compound; system; method; remark; Ga 2p3/2 BE (vs. E_vac of the adsorbate-free surface, one-point calibration to experiment) [eV]
clean (10-10) surface of GaN; "surface Ga atom (bonded to 3 N, and to N of the adsorbate; 0.1 Å below the adsorbate-free surface's top heavy atom) beside intact adsorbed aniline, adsorbed at an areal density of 1.01/nm²"; HSE06 ΔSCF on r2SCAN+rVV10 geometries; "its lab check passed, but had no case like this; its calibration, in a metal, may not carry over"; 1121.87
clean amorphous InGaZnO4; "surface Ga atom (bonded to 3 O, and to Cl of the adsorbate; 1.1 Å below the adsorbate-free surface's top heavy atom) beside reacted SiHCl3 (split into Cl2HSi (on O and Zn) and Cl (on Ga)), adsorbed at an areal density of 0.86/nm²"; PBEsol ΔSCF on r2SCAN+rVV10 geometries; "its lab check passed, but had no case like this; one small patch, and a learned potential made the glass; its calibration, in a metal, may not carry over; other products may be lower"; 1123.48
clean (110) surface of GaAs; "surface Ga atom (bonded to 3 As, and to C of the adsorbate; 0.1 Å below the adsorbate-free surface's top heavy atom) beside reacted GaMe3 (split into C2H6Ga (on As) and CH3 (on Ga)), adsorbed at an areal density of 0.74/nm²"; HSE06 ΔSCF on r2SCAN+rVV10 geometries; "its lab check passed, but had no case like this; its calibration, in a metal, may not carry over; other products may be lower"; 1121.43